First-principles data

At the MACE-MPA-0 (machine-learned potential) level, neutral antisite As on the Al sublattice (site 2 of 2) in Al₂As₄BIn (R3m) (32-atom supercell, elemental reference states) shows a formation enthalpy of 1.81 eV.
According to r2SCAN, a neutral Al vacancy (site 2 of 2) in AlGaIn₂P₄ (Pm) (32-atom supercell, elemental reference states) (remark: doubtful: the cell, or its vacuum, may be too small for this result) has a formation enthalpy of 4.16 eV.
According to PBEsol, neutral antisite Co on the Ag sublattice in AgAl₂Co₂ (R3m) (35-atom supercell, elemental reference states) has a formation enthalpy of 0.24 eV.
At the PET-OMat-S (machine-learned potential) level, neutral antisite Ba on the Pb sublattice in BaCl₄Pb (P4/mmm) (24-atom supercell, elemental reference states) shows a formation enthalpy of -4.22 eV.
According to r2SCAN, neutral antisite Te on the Sb sublattice in Sb₃SnTe₄Y₈ (R3̄m) (32-atom supercell, elemental reference states) has a formation enthalpy of -0.17 eV.
According to r2SCAN, a neutral S vacancy (next to 3 Mg and 1 Zn) in Cd₂MgS₄Zn (R3m) (32-atom supercell, elemental reference states) has a formation enthalpy of 4.47 eV.
At the r2SCAN level, neutral antisite Ir on the Al sublattice in Al₃IrMo₃Pt (R3) (32-atom supercell, elemental reference states) shows a formation enthalpy of 0.30 eV.
According to PET-OMat-S+D3(BJ) (machine-learned potential), a neutral Ga vacancy (site 1 of 4) in Ga₄In₄SSe₇ (P1) (32-atom supercell, elemental reference states) has a formation enthalpy of 1.99 eV.